Calculated properties

PbHfBa$_2$O$_6$ in P4/mmm, no. 123, [001] axis strained uniaxially by -1.2% by DFT-PBE (remark: doubtful) → hole effective mass m$_h$* harmonically averaged over directions 1.551 m0
ordered Zr$_{0.75}$Ti$_{0.25}$O$_2$ in Amm2, no. 38, [100] axis strained uniaxially by -0.5% by DFT-PBE (remark: doubtful) → hole effective mass m$_h$* harmonically averaged over directions 1.803 m0
ordered In$_2$Te$_{2.5}$S$_{0.5}$ in Cm, no. 8 by DFT-PBEsol (remark: doubtful) → hole effective mass m$_h$* harmonically averaged over directions 0.536 m0
TiPtS4 in P2/m, on the lattice of ZrPtS4 by DFT-PBE (remark: doubtful: the gap is so narrow that the bands may be inverted) → hole effective mass m$_h$* harmonically averaged over directions 0.586 m0
cubic CaZrO3 in Pm-3m by DFT-PBE (remark: doubtful) → hole effective mass m$_h$* harmonically averaged over directions 1.314 m0
PHF$_2$ in P2$_1$2$_1$2$_1$, no. 19, -1.5% isotropic strain within the (001) plane by r2SCAN+D3(BJ) → hole effective mass m$_h$* harmonically averaged over directions 1.051 m0, E$_{strain}$ 1.356 meV per atom, average in-plane normal stress (+ tensile, − compressive) -0.546 GPa
Mn2SnMoO7 in Cm by DFT (LDA) (remark: doubtful: the gap is so narrow that the bands may be inverted) → hole effective mass m$_h$* harmonically averaged over directions 1.594 m0
Ga4TeSe3 in P3m1, +2.4% uniaxial strain along [11-20] by PBE+D3(BJ) → hole effective mass m$_h$* harmonically averaged over directions 0.116 m0, E$_{strain}$ 3.298 meV per atom, σ (uniaxial, tension positive) 1.757 GPa